Q: What does DFT-HSE06 give for WIn$_6$O$_{12}$ in #148?
A: The ΔE$_f$ is -1.7 eV per atom.

Q: What does DFT-r2SCAN give for LiSr4CeCd4As7 in R3m?
A: The computed bandgap is 0.3 eV.

Q: What does DFT-HSE06 give for Al$_3$O$_3$N in #176?
A: The magnetic moment is 0.0 Bohr magnetons per atom.

Q: What does r2SCAN+rVV10 give for the (0 1 1) surface of AuCuSc in #63?
A: The surface energy γ is 1.6 J m-2.

Q: What does r2SCAN+U, at 0 K, by one route give for α-MoO3 in Pnma?
A: The spontaneous polarization is 0 μC/cm².

Q: What does DFT-HSE06 give for In$_7$Sb$_3$Te$_6$ in #22?
A: The ΔE$_f$ is -0.3 eV per atom.

Q: What does DFT-PBEsol give for AlCaSrSi$_2$ in #62?
A: The magnetic moment is 0.0 Bohr magnetons per atom.

Q: What does DFT-r2SCAN give for V$_2$B$_3$ in #63?
A: The ΔE$_f$ is -0.8 eV per atom.
Measurements on it find a formation enthalpy of -82.5 kcal/mol (298 K).

Q: What does DFT-r2SCAN give for SnZn$_3$Sb$_4$ in #121?
A: The ΔE$_f$ is 0.0 eV per atom.

Q: What does DFT-r2SCAN give for Ti$_3$N$_2$S$_2$ in #164?
A: The ΔE$_f$ is -1.6 eV per atom.

Q: What does DFT-HSE06 give for Y2S3 in C2/m?
A: The computed min. direct gap is 2.27 eV.
As measured, Y2S3 (monoclinic, P21/m) has a band gap of 2.58 eV.

Q: What does Boltzmann equation in r2SCAN+rVV10 give for AlSi8S in P-3m1 (temperature: 300)?
A: The lattice thermal conductivity (κ$_{xx}$ + κ$_{yy}$ + κ$_{zz}$)/3 at 300 K (r2SCAN, BTE) is 38.42 W/m-K, the lattice contribution to the thermal conductivity along the least conducting axis at 300 K, calculated by solving the BTE with the r²SCAN functional is 4.34 W/m-K, the r2SCAN Boltzmann-transport lattice thermal conductivity anisotropy (highest/lowest direction) at 300 K is 12.78, the average relative linewidth ⟨Γ/ω⟩ at 300 K from the r2SCAN phonon Boltzmann equation is 0.42 % and the relative coherence contribution to the lattice thermal conductivity at 300 K (BTE, r2SCAN) is 0.96 %.

Q: What does DFT-r2SCAN give for Ir$_7$Si in #123?
A: The ΔE$_f$ is -0.1 eV per atom.

Q: What does DFT-HSE06 give for Zn$_2$Te$_7$O$_{16}$ in #5?
A: The computed bandgap is 4.3 eV.

Task: estimate the Boltzmann equation in PET-MAD, on a structure that the potential relaxed and DFT didn't result for RbAuAl2Te4 in C2/c (temperature: 300).
Answer: average lattice thermal conductivity at 300 K from the Boltzmann transport equation with a machine-learned potential 0.24 W/m-K, highest principal lattice thermal conductivity at 300 K from the Peierls–Boltzmann equation with a machine-learned force field 0.30 W/m-K, LTC in the most thermally resistive direction at 300 K from the phonon Boltzmann equation with MLIP force constants 0.20 W/m-K, max-to-min anisotropy ratio of the phonon thermal conductivity at 300 K from BTE calculations with a machine-learned force field 1.51, mean phonon thermal conductivity κ$_{ph}$ at 300 K for isotopically pure material (Boltzmann transport, machine-learned force field) 0.24 W/m-K and mean ratio of phonon linewidth to phonon frequency at 300 K from the Boltzmann equation with MLIP force constants 3.81 %

Q: What does r2SCANh give for Sc$_2$Y$_2$Te$_3$Se$_2$S$_2$ in #2?
A: The computed bandgap is 0.9 eV.